First-principles data

Q: What does LDA give for the ScHfRhZn (110) surface [P4mm, tetragonal] (9.1-Å-thick slab)?
A: The density of electronic states g(E) within roughly 0.2 eV on either side of the Fermi level is 0.650 states/eV per atom.

Task: estimate the BLYP result for Cu2P [Fm-3m, cubic].
Answer: density of electronic states g(E) within roughly 0.2 eV on either side of the Fermi level 0.395 states/eV per atom and Fermi-surface average of vF 7.685 10⁵ m/s

Task: estimate the GGA-PBEsol result for Cu5Ge [Cmmm, orthorhombic].
Answer: density of electronic states g(E) within roughly 0.2 eV on either side of the Fermi level 0.303 states/eV per atom, Hill shear modulus 51.28 GPa, E_Hill 138.7 GPa, Poisson's ratio (Hill) 0.352, aggregate compressional wave velocity VP 4.972 km/s and polycrystalline shear wave velocity 2.376 km/s

Task: estimate the r²SCAN result for a film, in (110) orientation, of PtGe2 (≈11-Å-thick layer).
Answer: density of electronic states g(E) within roughly 0.2 eV on either side of the Fermi level 0.325 states/eV per atom

Q: What does r²SCAN give for Ca2Au6Sb [P-3m1, trigonal]?
A: The density of electronic states g(E) within roughly 0.2 eV on either side of the Fermi level is 0.288 states/eV per atom.

Q: What does GGA-PBEsol give for Y4CS3 [I4/mmm, tetragonal]?
A: The density of electronic states g(E) within roughly 0.2 eV on either side of the Fermi level is 0.293 states/eV per atom, the Hill shear modulus is 70.18 GPa, the E_Hill is 172.3 GPa, the single-crystal elastic constant C11 is 263.7 GPa, the single-crystal elastic constant C12 is 30.02 GPa and the single-crystal elastic constant C13 is 31.23 GPa.

Task: estimate the r²SCAN result for the Fe2PdNi6 (001) surface [C2/m, monoclinic] (14.3-Å-thick slab).
Answer: density of electronic states g(E) within roughly 0.2 eV on either side of the Fermi level 0.937 states/eV per atom, spin polarisation of the electronic states near the Fermi level -69.92 % and maximum atom-resolved spin moment 3.125 μ_B

Q: What does HSE give for the Sc2HfIn3 (101) surface [P4/mmm, tetragonal] (9.2-Å-thick slab)?
A: The density of electronic states g(E) within roughly 0.2 eV on either side of the Fermi level is 0.603 states/eV per atom.

Task: estimate the HSE result for the Pt2AuAg8 (100) surface [C2/m, monoclinic] (14.0-Å-thick slab) (remark: doubtful).
Answer: density of electronic states g(E) within roughly 0.2 eV on either side of the Fermi level 0.269 states/eV per atom

Q: What does BEEF-vdW give for a sheet of Nb2WS4Se2 [Cm] (2 layers)?
A: The density of electronic states g(E) within roughly 0.2 eV on either side of the Fermi level is 0.695 states/eV per atom.

Q: What does HSE give for Ti3Ru [Immm, orthorhombic]?
A: The density of electronic states g(E) within roughly 0.2 eV on either side of the Fermi level is 0.761 states/eV per atom and the Fermi-surface average of vF is 3.208 10⁵ m/s.

Task: estimate the GGA-PBEsol result for the Ca3Cu2O5 (010) surface [Immm, orthorhombic] (7.6-Å-thick slab).
Answer: density of electronic states g(E) within roughly 0.2 eV on either side of the Fermi level 0.350 states/eV per atom